First-principles data

Calculations on a defect pair of a lanthanum atom occupying a hafnium lattice site and a vacant oxygen site in ordered Hf0.5Zr0.5O2 (Pc, monoclinic) (polar orthorhombic phase, Hf and Zr in alternate (001) planes, charge +2, spin 1/2, on the O site with 2 Hf and 1 Zr at a mean 2.11 Å, about C1 symmetry, nucleus: Hf with 7 O at 2.09 to 2.20 Å, 2.14 Å from the atom with the most spin) with r2SCAN on HSE06 geometries (remark: the defect's images may have set the spin's place) yield a spin density integrated over the atom's Voronoi cell of -0.009 electrons.